DFT results

crystal & system & functional & remark & non-dissociative adsorption energy (negative if bound) [eV] \\
\hline
amorphous SiO2 with 4.1 OH per nm² & tetrakis(dimethylamido)zirconium adsorbed on a full inhibitor layer of acetic acid (bound by AcOH + OH* → C2H3O2* + H2O; 3.4 per nm²), 1.45 nm² cell & rev-vdW-DF2//r²SCAN+rVV10 & not checked against measurements; one patch of a glass that a learned potential made; the slab has a lower form & -0.87 \\
clean Ru(0001) & NH3 adsorbed on a full inhibitor layer of (dimethylamino)trimethylsilane (bound by SiMe3(NMe2) → SiC5H14N* + ½ H2; 1.9 per nm²), 1.57 nm² supercell & optB88-vdW//r²SCAN+rVV10 & r2SCAN+rVV10 missed its lab check on layers' densities and losses & -0.72 \\
clean W(110) & triethylaluminium adsorbed on a full inhibitor layer of (dimethylamino)trimethylsilane (bound by SiMe3(NMe2) → SiC5H14N* + ½ H2; 2.0 per nm²), less one molecule per cell,, 1.48 nm² supercell & r²SCAN+rVV10 & not checked against measurements & -2.61 \\
amorphous Si3N4 with surface densities of 4.3 NH2 and 4.3 NH per nm² & dicarbonyl(methylcyclopentadienyl)(nitrosyl)molybdenum adsorbed on a full inhibitor layer of acetylacetone (enol) (bound by Hacac + NH2* → C5H7O2* + NH3; 3.4 per nm²), 1.16 nm² supercell & optB88-vdW//r²SCAN+rVV10 & not checked against measurements; one patch of a glass that a learned potential made; the slab has a lower form & -0.82 \\